Computed values

Crystal; Symmetry; Case; Functional; Calculated energy band gap [eV]
Sc2Cu2Bi(101) slab; No. 127; 8.4 Å slab; HSE; 0.00
YIrSn; No. 62; -; HSE12s; 0.00
HfCrRuAl; No. 216; -; r2SCAN+SOC; 0.25
K2O; No. 136; -; DD-RSH-CAM; 3.08